At the r²SCAN level, a (100)-oriented surface of MnV2O4 (No. 227) shows a surface formation energy of 1.37 J/m2. According to r²SCAN, Hf3Al4C6 (R-3m) has an elongation of the equilibrium crystal shape of 1, a degree of flatness of the equilibrium particle shape of 1.541, a Wulff area ratio A_{hkl}/A_total for the dominant form of 62 %, a weighted surface energy of the Wulff shape of 1.56 J/m2, a formation energy at a particle size of 5 nm of -0.444 eV/atom and a sphericity (Wulff construction) of 0.82. According to r²SCAN, Nb5Si2As (No. 140) has a modulus of rigidity (G) of 121 GPa and an E of 303 GPa. According to r²SCAN, the neutral point defect v(Zn) in Y3Pt2Zn3 (No. 63) has a vacancy-induced change in total magnetic moment of 0.00 Bohr magnetons.